Calculated properties

one-shot HSE06 on r²SCAN+rVV10 orbitals and geometries run on polar o-phase (Pca21) HfO2 (111) film with 5 layers of metal ions and vacuum on both sides, polar axis ∥ c, double-sided HCl adsorption at 3 per 45 Å² per face (remark: not checked against measurements; includes the effect of the field from its faces' net charge) finished: surface excess energy per unit area relative to the parent crystal and gaseous HCl at 0 K, averaged over both sides = 0.106 J/m², energy with respect to the bulk monoclinic (P21/c) phase and isolated HCl at 0 K = 101.7 meV per cation, ΔE per adsorbed HCl with respect to the clean film (negative when adsorption is favored) = -1.169 eV
DFT-r2SCAN run on L21 InAu2Sc, after r2SCAN structural relaxation finished: Fermi velocity averaged over the Fermi surface = 8.56 ×10⁵ m/s